First-principles data

According to r2SCAN+rVV10, Bi1 Hg2 Rb2 (Immm) has a mean atomic volume of 36 Å³/atom.
According to DFT (r2SCAN), Ag6 Bi1 In1 (Pmm2) has a mean atomic volume of 19 Å³/atom.
At the DFT (r2SCAN) level, As1 Pd5 Y1 (P4/mmm) shows a 4p-projected electron count per As site in the occupied bands of 3.5 and an occupied As 4p band center relative to the Fermi level of -4.99 eV.
At the DFT (r2SCAN) level, Zr8Sn (I4/mmm) shows a small-sphere absorption in water over the 400–700 nm range of 14 μm²/μm³ and a small-sphere absorption in water over the 700–1350 nm range of 4.3 μm²/μm³.
According to DFT (r2SCAN), Ga2 Pd8 Te1 (Immm) has an average Pd Bader charge of -0.21 e, an average Ga Bader charge of 0.66 e and an average Te Bader charge of 0.34 e.
According to DFT (r2SCAN), F4 Gd1 Rb1 (P4/mmm) has a calculated minimum direct band gap of 6.14 eV.
At the DFT (r2SCAN) level, O19 Rb2 Si8 Zn2 (C2) shows a d_NN(Si–O) of 1.59 Å, a d_NN(Zn–O) of 1.90 Å and a d_NN(Rb–O) of 2.93 Å.
At the DFT (r2SCAN) level, Ac5Sn2O12 (C2/m) shows a bare plasma frequency ω_pl of 0.62 eV, an rms Fermi velocity ⟨v_F²⟩^(1/2) of 0.68 ×10⁵ m/s, a ρ_0 × λ of 95.8 ×10⁻¹⁶ Ω m², a smallest intraband plasma frequency of 0.53 eV, a highest plasma frequency ω_p in any direction of 0.73 eV and a best-axis ρλ of 76.7 ×10⁻¹⁶ Ω m².
At the r2SCAN+rVV10 level, Rb2LaYTe4 (P2/m) shows an electron effective mass along a direction 4° from [100] of 0.52 m_e, a conduction-band effective mass along b of 0.53 m_e and an electron effective mass in a direction tilted 4 degrees from the perpendicular to the ab plane of 0.79 m_e.
According to r2SCAN+rVV10, C14H12BF2NO2 (Cc) has a calculated minimum direct band gap of 2.24 eV.
At the DFT (r2SCAN) level, PrGa (Cmcm) shows a formation energy per atom of -0.7 eV/atom.
According to DFT (r2SCAN), Ca3 Nb1 O6 (P2_1/c) has a 3d-projected local density of states at the Fermi level per eV per calcium atom of 0.032, a 4d-projected local density of states at the Fermi level per eV per niobium atom of 0.015 and a 2p-projected local density of states at the Fermi level per eV per oxygen atom of 0.46.
According to DFT (r2SCAN), Cr1 Fe2 Ir1 (I4/mmm) has a real part of the relative permittivity at 633 nm of 4.8 and an ε_2 at 633 nm of 30.
According to r2SCAN shifted to the HSE06 gap + SOC, Ba2 Cl1 F2 I1 (P4mm) has a direct-transition absorption onset at α = 1 × 10⁴ cm⁻¹ of 5.50 eV, a calculated optical absorption onset relative to E_g of 0.21 eV, a direct-transition absorption onset at α = 10 × 10⁴ cm⁻¹ of 6.40 eV, a coefficient of direct absorption for 589 nm light of 0.00 per μm and an ideal PCE at 0.5 μm absorber thickness (direct transitions only) of 0.0 %.
According to hybrid DFT (HSE06), Bi2 In1 K3 (Ibam) has a calculated band gap of 0.7 eV.
According to r2SCAN shifted to the HSE06 gap, Li3GaGeO5 (Pna21) has a static refractive index n(0) of 1.69, an optical permittivity ε_opt of 2.85, a n at 589 nm of 1.71, a zero-frequency electronic birefringence Δn(0) of 0.010, a birefringence Δn at 589 nm of 0.011 and an Abbe no. of 49.